Simulation summary

According to RPBE, Ti diffusion along the Σ19 (331)[1-10] symmetric tilt grain boundary in fcc Al (remark: the same calculation in r2SCAN missed its lab check) has a ΔE$_{seg}$ (reference: most stable solute site in bulk Al, negative = segregation favored) of -0.03 eV.